| Crystal | Case | Method | Remark | Formation energy of substitutional Zn on the Ti site (referenced to the elemental solids) [eV] |
|---|---|---|---|---|
| Si-terminated (021) surface of C49-TiSi2 containing one Zn-on-Ti point defect at a depth of 1.0 Å | a < c < b axis convention, Zn leaves the site on relaxation | BEEF-vdW on rescaled rev-vdW-DF2 geometries | the same calculation in rev-vdW-DF2 missed its lab check on pure metals; the real surface would probably be partly covered by its own adatoms | 2.10 |